Simulation summary

Calculations on an In atom (bonded to 6 O; 3.17 Å from the defect) at an O vacancy holding two H (charge 0; as two H on metals; the missing O was bonded to 2 In and 1 Zn; nearest metals In at 2.1 Å, In at 2.1 Å, Zn at 2.2 Å, In at 3.2 Å and Zn at 3.2 Å) in amorphous In-Ga-Zn-O (In:Ga:Zn = 5:1:3) with LAK on r²SCAN geometries (remark: such values missed their lab check, which had only other elements; a learned potential made the glass) yield a quadrupole coupling C_Q of ¹¹⁵In of 77 MHz. Calculations on polar orthorhombic HfO2 (space group Pca2_1) with 6.25% of the cations replaced by La and 6.25% by Nb (film orientation (001), +2% biaxial strain, Hf28La2Nb2O64 simulation cell, one quasi-random structure) with r²SCAN+rVV10 (remark: not checked against measurements) yield a mean static permittivity (at fixed strain) of 26.5, a static permittivity normal to the film (at fixed strain) of 26.8, a mean optical permittivity of 4.81, a static permittivity along the long axis a (at fixed strain) of 21.5, a static permittivity along b (at fixed strain) of 31.1 and a static permittivity along the polar axis c (at fixed strain) of 26.8.